Computed values

1. 4H-silicon carbide, oxygen at an interstitial site, 4H polytype, charge -1, spin 1/2, about Cs symmetry, nucleus: C with 4 Si at 1.88 to 1.89 Å, 4.47 Å from the atom with the most spin, mean of 2 alike: DD-PBE0 on HSE06 geometries (remark: this charge is never the stable one; probably depends on the cell's size) isotropic ¹³C hyperfine coupling a 24.9 MHz, axial ¹³C hyperfine coupling b (A∥ = a + 2b) 1.04 MHz, net spin on the atom (in its Voronoi cell) 0.013 electrons
2. GaAl₇N₈ [Cm, no. 8], titanium substitutional on aluminum, ordered compound, not a random alloy, Wyckoff site 4b, 4 × N at d_avg = 1.89 Å: r2SCAN with HSE06 band edges (remark: less sure for a partly filled d or f shell; the host's gap may be too narrow; this method missed its lab check) transition level above valence band (+1/0) 3.83 eV, transition level below conduction band (+1/0) 1.39 eV, transition level above valence band (0/-1) 4.96 eV, transition level below conduction band (0/-1) 0.27 eV
3. an isolated pair of neutral Ar and I atoms, lowest electronic state found, positive if the I end is positive: scalar-relativistic r2SCAN dipole moment (0.6 Å apart) -1.98 D, dipole moment (0.7 Å apart) 0.05 D, dipole moment (0.8 Å apart) -0.49 D, dipole moment (0.9 Å apart) -1.85 D, dipole moment (1 Å apart) -2.32 D, dipole moment (1.1 Å apart) -2.52 D
4. WF₆/monoclinic HfO₂(1̄11) adsorption system, bare surface, adsorbed without dissociation, 0.76/nm²: HSE06-D3//r2SCAN+rVV10 (remark: not checked against measurements; at best metastable, as a reacted form is lower in r2SCAN+rVV10) adsorption energy (negative if bound) -2.67 eV
5. ditantalum nitride [P3̄1m, no. 162], vacancy-assisted silicon migration, Ta-site substitutional–vacancy pair, vacancy also on the Ta site: DFT-r2SCAN (remark: not checked against measurements; activation energies built on it missed their lab check) migration barrier (in all three dimensions) 3.63 eV, top of the highest hop in which the guest moves (above the lowest guest-vacancy pair) 3.63 eV
6. tetragonal (P42/nmc) ZrO2 with Ce on 6.25% of the cation sites, clamped to the polar phase's (111) plane at -3% biaxial strain, in its own lowest orientation, one quasi-random Zr30Ce2O64 cell: DFT (LDA) (remark: not checked against measurements; the tetragonal cell is distorted, and is tetragonal only on average) shortest edge of the pseudocubic cell 5.067 Å, middle edge of the pseudocubic cell 5.087 Å, longest edge of the pseudocubic cell 5.179 Å
7. InGaZnO4 [P2/m], Re on Ga's site, with its cations ordered, net spin 0 μB at charge +4 and 1 μB at charge +3: DFT-r2SCAN (remark: one charge would lose its carrier to a band; this method missed its lab check) transition level above valence band (+4/+3) -0.17 eV, transition level below conduction band (+4/+3) 1.96 eV
8. ethylenediamine-assisted Si–O hydrolysis step in the aqueous etching of SiO₂ (modeled by the Si(OSiH₃)₂(OH)-OSiH₃ cluster), 3 additional explicit water molecules, 1 M etchant, associative pathway, not the lowest path found: PBE0-D3(BJ)/SMD//B3LYP-D4 (remark: this method missed its lab check) Gibbs energy barrier at 25 °C (largest rise from the reactants or any minimum reached first) 53.3 kJ/mol
9. amorphous In-Ga oxide (In:Ga = 1:5), O atom (bonded to 3 Ga; 3.14 Å from the defect) at an O vacancy holding one H (charge -1; as H on metal; the missing O was bonded to 3 Ga; nearest metals Ga at 2.1 Å, Ga at 2.2 Å, Ga at 2.3 Å, Ga at 3.1 Å and Ga at 3.7 Å): DFT-r2SCAN (remark: such values missed their lab check; a learned potential made the glass; metals trap two of the electrons, and in HSE06 such forms are almost never as stable as charge +1; includes a lasting rearrangement of the glass) quadrupole coupling C_Q of ¹⁷O 4.58 MHz, field-gradient asymmetry η 0.76
10. gas-phase reaction GeH3(vinyl) → GeH2 + C2H4: transition-state theory on CCSD(T)//PBE0-D3(BJ) (remark: not checked against measurements) log10 of the high-pressure rate constant in s⁻¹ (200 °C) -12.8, log10 of the high-pressure rate constant in s⁻¹ (300 °C) -8.1, log10 of the high-pressure rate constant in s⁻¹ (400 °C) -4.9
11. Si adatom overlayer on Ru(101̄1), slab cell with a surface area of 0.93 nm²: r2SCAN+rVV10//rev-vdW-DF2 mean formation energy per adsorbate (17.3 per nm², against SiH4(g) and H2(g)) -1.17 eV, mean formation energy per adsorbate (19.4 per nm², against SiH4(g) and H2(g)) -1.04 eV
12. Al-O bond-breaking reaction in wet etching of Al silicate by aqueous HF (cluster model Al(OH)₂(H₂O)-OSi(OH)₃), extra explicit waters: 3, etchant: 1 M, path: new group binds to the metal first: ωB97M-V/C-PCM//B3LYP-D4 (remark: this method missed its lab check; includes the metal's uptake of water; the metal may hold too few waters; forms with a further bridge, which can be much lower, were left out) Gibbs energy of the product complex relative to the separated reactants (25 °C) -30.8 kJ/mol